{"formula": "o-hafnia", "sg": "Pca21", "case": "Ta_Hf-C_O complex, energetically preferred configuration in each charge state", "xc": "r²SCAN", "remark": "not checked against measurements", "algebraically smallest eigenvalue of Pij, the elastic dipole tensor, in the -1 charge state with EF at the valence-band edge (positive if the crystal expands) [eV]": 1.4, "middle principal elastic dipole moment at charge -1, Fermi level at VBM (sign convention: positive expands the crystal) [eV]": 5.2, "largest elastic dipole eigenvalue at charge -1, Fermi energy at the valence-band maximum (positive if the lattice expands) [eV]": 7.3}
{"formula": "α-cristobalite SiO2(101) surface with 4.9 single silanol groups per nm²", "case": "band of the rock of CH3 bonded to C (mixed with the C-C stretch of CH3 bonded to C; the 3rd highest in wavenumber of 3 such; one mode per cell) at the reacting site after the step O-H* + SiMe3(NEt2) → O-SiMe2(NEt2)* + CH4, computational cell 1.6 nm² in area", "xc": "rev-vdW-DF2", "remark": "such values missed their lab check in r2SCAN+rVV10; the product may have lower forms", "harmonic vibrational frequency [cm-1]": 1060}
{"formula": "elementary step CH3OH* → CH3* + OH* over silicon-terminated ZrSi2(021) indexed with c < a < b", "xc": "harmonic transition-state theory on optB88-vdW//rev-vdW-DF2", "remark": "the same calculation in rev-vdW-DF2 missed its lab check on barriers; a lower path, on which other bonds change too, may exist", "log₁₀ of the forward rate constant kf (s⁻¹) at 200 °C": 0.5, "log₁₀ of the forward rate constant kf (s⁻¹) at 300 °C": 2.8, "log₁₀ of the forward rate constant kf (s⁻¹) at 400 °C": 4.4, "log10 of the reverse reaction rate per site in s⁻¹ at unit coverages and 300 °C": -16.6, "base-10 logarithm of the reactive sticking coefficient at 300 °C": -7.0}
{"formula": "zinc blende gallium arsenide", "sg": "F-43m", "case": "V_Ga-Be_Ga complex, total spin moment of 0 μB in the 0 charge state and 1 μB in the -1 charge state, with a metastable structure in the -1 charge state", "xc": "HISS", "remark": "the same atoms are lower as another defect; the spin is unsure; may be a broken-symmetry spin state; such values missed their lab check", "ΔE_rel at q = 0, initial geometry q = -1 [eV]": 0.26, "electron–phonon coupling strength (Huang–Rhys factor) in charge state 0, from the geometry of charge state -1": 20, "effective vibrational energy ħΩ of the charge 0 state along the 0/-1 configuration coordinate [meV]": 12, "ΔE_rel at q = -1, initial geometry q = 0 [eV]": 0.32, "electron–phonon coupling strength (Huang–Rhys factor) in charge state -1, from the geometry of charge state 0": 23, "effective vibrational energy ħΩ of the charge -1 state along the 0/-1 configuration coordinate [meV]": 13}